{"formula": "near-interface Ga dangling bond backed by three As, HfO2 on GaAs(110)", "case": "1.0 Å into the GaAs from interface 2, the lower (110) face of GaAs against HfO2, total charge 0, reaction: Ga• + H2O → Ga-OH + H", "xc": "RPBE", "remark": "one path at one site in one model; the released atom ends up bonded, not free; the reactants have a lower arrangement; not checked against measurements", "energy barrier from the initial state to the transition state [eV]": 0.32, "energy change of the reaction (products minus reactants) [eV]": -0.26}